First-principles data

compound, system, functional, remark, segregation energy from a substitutional site in bulk HfO2 (negative if bound) (most stable site) [eV]
N-substituted O site at the (-111) twin boundary of monoclinic-phase HfO2, "charge -1, one solute atom per 1.32 nm²", PBEsol, not checked against measurements; no finite-size charge correction; the two grains differ in potential, -0.11